Calculated properties

Compound  Space group  System  Method  Ground-state q_Bader(Al) [e]  Change in Al Bader charge relative to the perfect crystal [e]
alpha-Al2O3  R-3c  C–O defect pair (C_Al–O_i), charge +1, atom: Al with 5 O at 1.81 to 1.94 Å, 3.8 Å from the defect  r2SCAN  2.50  -0.01